Formula & Case & Method & Remark & Result \\
\hline
m-ZrO$_{2}$ & Nb$_{\mathrm{Zr}}$–O$_{\mathrm{i}}$ pair, charge 0, spin 1/2, about C1 symmetry, nucleus: O with 1 O at 2.03 Å and 3 Zr at 2.10 to 2.21 Å, 2.03 Å from the atom with the most spin & DD-PBE0 on HSE06 geometries & this charge is never the stable one & isotropic ¹⁷O hyperfine coupling a -48.0 MHz; axial ¹⁷O hyperfine coupling b (A∥ = a + 2b) -67.1 MHz; quadrupole coupling eQVzz/h of ¹⁷O -4.33 MHz; net spin on the atom (in its Voronoi cell) 0.401 electrons \\
monoclinic HfO$_{2}$ & Sn$_{\mathrm{Hf}}$–O$_{\mathrm{i}}$ pair, charge +1, spin 1/2, about C1 symmetry, nucleus: O with 1 O at 1.37 Å and 2 Hf at 2.16 to 2.55 Å, part of the defect and with the most spin & PBEsol on HSE06 geometries & - & isotropic ¹⁷O hyperfine coupling a -23.1 MHz; axial ¹⁷O hyperfine coupling b (A∥ = a + 2b) -82.5 MHz; net spin on the atom (in its Voronoi cell) 0.453 electrons \\